Computed values

- monoclinic I4MoOTl in C2, 2D sheet, thickness of 2 layers: r2SCAN+rVV10 (remark: not the ground state) ionization energy 5.74 eV
- trigonal CdS3TeZn3 in P3m1, neutral missing zinc atom (v_Zn) (site 3 of 6), 48-atom host supercell: HSE12s computed HOMO-LUMO energy gap ΔE_HL 0.000 eV